First-principles data

We ran rev-vdW-DF2//r2SCAN+rVV10 on an inhibitor layer of 1,3-dimethylimidazol-2-ylidene (bound by IMe → C5H7N2* + ½ H2) on bare TiN(100) (1.78 nm² cell) (remark: r2SCAN+rVV10 missed its lab check on layers' densities and losses) and found that its saturation uptake per unit area, until sites run out or further molecules gain over 0.5 eV less than the first is 3.4 molecules per nm².